| crystal | space group | functional | result | lab value |
|---|---|---|---|---|
| Zn7S3SeTe3 | R3m | r²SCAN | mass per unit volume 5.070 g/cm3; nearest-neighbor distance averaged over all atoms 2.433 Å; cell length a 4.067 Å; cell parameter along the c axis 69.66 Å; average distance from the Zn site to its 4 nearest neighbors 2.494 Å | - |
| GaAl3N2As2 | P3m1 | r²SCAN | mass per unit volume 4.186 g/cm3; nearest-neighbor distance averaged over all atoms 2.092 Å; cell length a 3.576 Å; cell parameter along the c axis 11.77 Å; average distance from the As site to its 4 nearest neighbors 2.358 Å | - |
| Ta2Zr2MoP5 | P-6m2 | r²SCAN | mass per unit volume 7.927 g/cm3; nearest-neighbor distance averaged over all atoms 2.543 Å; cell length a 3.392 Å; cell parameter along the c axis 16.71 Å; average distance from the Zr site to its 6 nearest neighbors 2.656 Å | - |
| FrLuS2 | P63/mmc | r²SCAN | mass per unit volume 6.712 g/cm3; nearest-neighbor distance averaged over all atoms 2.925 Å; cell length a 4.019 Å; cell parameter along the c axis 16.35 Å; average distance from the S site to its 3 nearest neighbors 2.724 Å | - |
| HgSnF6 | R-3 | r²SCAN | mass per unit volume 5.911 g/cm3; nearest-neighbor distance averaged over all atoms 2.016 Å; average distance from the Sn site to its 6 nearest neighbors 1.976 Å | - |
| intermetallic Nb2Rh | I4/mcm | r²SCAN | mass per unit volume 9.354 g/cm3; nearest-neighbor distance averaged over all atoms 2.676 Å; cell length a 6.258 Å; cell parameter along the c axis 5.235 Å; average distance from the Rh site to its 10 nearest neighbors 2.687 Å | - |
| intermetallic YSc3Al4Pb4 | Cm | r²SCAN | mass per unit volume 6.977 g/cm3; nearest-neighbor distance averaged over all atoms 2.950 Å; cell length a 8.314 Å; unit cell dimension b 11.88 Å; cell parameter along the c axis 5.962 Å; β angle of the conventional unit cell 110.4 ° | - |
| tungsten zirconium silicide (WZrSi2) | P2_1/m | r²SCAN | mass per unit volume 8.705 g/cm3; nearest-neighbor distance averaged over all atoms 2.563 Å; cell length a 5.031 Å; unit cell dimension b 4.089 Å; cell parameter along the c axis 6.157 Å; β angle of the conventional unit cell 93.81 ° | - |
| niobium(IV) selenide | P6_3/mmc | r²SCAN | mass per unit volume 5.426 g/cm3; nearest-neighbor distance averaged over all atoms 2.606 Å; cell length a 3.510 Å; cell parameter along the c axis 14.39 Å; average distance from the Nb site to its 6 nearest neighbors 2.606 Å | density 6.3 g/cm³ (2H), a = 3.449, c = 12.54 Å (2H, single crystal) |
| potassium niobium selenide (KNbSe3) | Amm2 | GGA-PBEsol | mass per unit volume 4.650 g/cm3; nearest-neighbor distance averaged over all atoms 2.609 Å; cell length a 4.832 Å; unit cell dimension b 7.220 Å; cell parameter along the c axis 7.552 Å; mean radius of the first coordination shell around the selenium site 2.463 Å | - |
| GaAl4Sb5 | I-4m2 | r²SCAN | mass per unit volume 4.437 g/cm3; nearest-neighbor distance averaged over all atoms 2.673 Å; cell length a 4.375 Å; cell parameter along the c axis 30.75 Å; average distance from the Sb site to its 4 nearest neighbors 2.674 Å | - |
| intermetallic Ir4Pd2In5Ga | I4/mmm | r²SCAN | mass per unit volume 13.63 g/cm3; nearest-neighbor distance averaged over all atoms 2.769 Å; cell length a 4.318 Å; cell parameter along the c axis 21.24 Å; average distance between Ga and its 12 nearest neighbours 2.827 Å; average distance between In and its 12 nearest neighbours 2.890 Å | - |